Computed values

Task: estimate the r2SCAN result for a free-standing 2.05 nm diameter [100] nanowire of TaP (I41md) (70 atoms per repeat, as Ta35P35, in a competing spin state with moments of up to 0.44 μB that sum to 0.52 μB) (remark: partly reconstructed from the ideal cut; magnetic here, unlike the bulk, perhaps spuriously).
Answer: total energy per 70-atom cell referenced to the spin configuration whose moments reach 0.44 μB and add up to 0.74 μB 0.003 eV